Simulation summary

Crystal  System  Functional  Remark  Result
InMe3 adsorbed on bare β-Mo2N(001)  coverage 0.69 per nm², intact  r2SCAN+rVV10  the surface is metastable, as it has a lower form; at best metastable, as a reacted form is lower in r2SCAN+rVV10  shortest bond from adsorbate In to surface Mo 2.84 Å; shortest bond from adsorbate C to surface Mo 2.32 Å; largest change in In-C bond length on adsorption 0.373 Å; largest change in C-H bond length on adsorption 0.018 Å
InMe3 adsorbed on bare Mo(110)  coverage 0.89 per nm², intact  r2SCAN+rVV10  partly dissociated, with a bond stretched by over 18%; at best metastable, as a reacted form is lower in r2SCAN+rVV10  shortest bond from adsorbate In to surface Mo 2.92 Å; shortest bond from adsorbate C to surface Mo 2.21 Å; shortest bond from adsorbate H to surface Mo 2.13 Å; largest change in In-C bond length on adsorption 0.409 Å; largest change in C-H bond length on adsorption 0.047 Å